When Hᵢ in Mo-Al compound Mo₃Al in Pm-3n, No. 223 (another low site, H next to 3 Mo and 1 Al, 1.70 Å from the nearest ideal Mo site) is calculated with r2SCAN, the shortest H-Mo distance is 1.77 Å and the shortest H-Al distance is 1.80 Å.
We ran r2SCAN on H at the asymmetric 52.2° grain boundary (3 -4 0)/(2 -11 10) (Σ75) in bcc Mo (lowest arrangement found, 5.37 solute atoms per nm²) (remark: a lower structure may exist) and found that its shortest H-Mo distance is 1.88 Å, its mean Bader charge of the H solute atoms is -0.48 e and its mean Voronoi volume of the H solute atoms is 10.4 Å³.